Calculated properties

Formula & Symmetry & System & Theory & Theoretical band gap [eV] & observed \\
\hline
Tl2MnSnBr6 & R-3, rhombohedral & - & HSE06 & 2.68 & - \\
Ti2RuAu & P4/mmm, tetragonal & - & HSE12s+SOC & 0.00 & - \\
ScNi & - & film, in (110) orientation,, around 9 angstroms thick, outermost nickel swapped out for palladium & HSE06 & 0.00 & - \\
HgMgTe2 (11-20) surface & R3m, rhombohedral & thickness t = 6.9 Å & WC & 1.56 & - \\
LiCdBO3 (001) surface & P-1, triclinic & thickness t = 16.5 Å & HSE06 & 4.25 & - \\
BiSeBr & P6_3mc, hexagonal & 2D form, 4L & PBEsol+D3 & 0.60 & bulk BiSeBr (Pnma): optical gap = 1.54 eV (light polarised E perpendicular to c) \\
CoIn & P6/mmm, hexagonal & - & HISS & 0.00 & - \\
Hf2S3 & - & film, in (010) orientation,, around 11 angstroms thick, outermost sulfur swapped out for tellurium & HSE06 & 0.00 & - \\
HfPt3S8 & C2/m, monoclinic & 2D form, 2L & r2SCAN & 1.15 & - \\
TiSn2S2Te2Se2 & C2/m, monoclinic & - & r2SCAN+D3(BJ) & 0.00 & - \\
LaBiO3 & P2_1/c, monoclinic & - & HSE06 & 2.85 & - \\
VPtB (001) surface & Cmcm, orthorhombic & thickness t = 10.2 Å & HSE06 & 0.00 & - \\
CsHgBiF6 & P312 & (11-20) surface, 9.4 Å film & HSE06 & 4.37 & - \\
Au8SiGeO8 & P-4 & - & r2SCAN+D3(BJ) & 0.71 & - \\
CdSnSCl2 & Cmcm, orthorhombic & 2D form, 1L & HSE12s & 3.88 & bulk CdSnSCl2 (orthorhombic): band gap = 2.87 eV \\
CsCdAs & - & film, in (100) orientation,, film thickness ~9 Å, plane indexed on the ordered lattice, Sb replacing the outermost As atoms & HSE06 & 0.86 & - \\